* CuMg31O32 in Pm-3m: DFT (r2SCAN) B$_{0}$ 163 GPa
* LaYRh$_{4}$Si$_{4}$ in P4/mmm, #123: DFT (r2SCAN) Re(ε) at 633 nm -0.65, Im(ε) at 633 nm 15
* V14MoRu in P4/mmm: DFT (r2SCAN) saturation magnetisation μ_0M_s 0.14 T, spin polarization at the Fermi level -20 %
* Zr$_{2}$Se$_{3}$S$_{3}$ in Pm, #6: r²SCAN+rVV10 mean Bader atomic volume of zirconium 12.7 Å³, mean Bader atomic volume of selenium 26.6 Å³, mean Bader atomic volume of sulfur 26.0 Å³
* ScMgCuAg in F$\bar{4}$3m, #216: DFT (r2SCAN) CIELAB lightness L* 75, redness (a*) 0.00, CIELAB yellow-blue coordinate b* 7, C* value in CIELAB color space 7
* Ta$_{3}$Mo in Pmma, #51: DFT (r2SCAN) C$_{abs}$/V of a small sphere in water (400–700 nm) 14 μm²/μm³, C$_{abs}$/V of a small sphere in water (700–1350 nm) 4.6 μm²/μm³
* TaV$_{3}$C$_{2}$ in Imma, #74: DFT (r2SCAN) Ta 5d contribution to N(E$_{F}$) in states per eV per Ta atom 0.48, V 3d contribution to N(E$_{F}$) in states per eV per V atom 1.05, C 2p contribution to N(E$_{F}$) in states per eV per C atom 0.066
* YCuS$_{2}$ in P2/m, #10: DFT (r2SCAN) elastic tensor component C$_{46}$ 9.0 GPa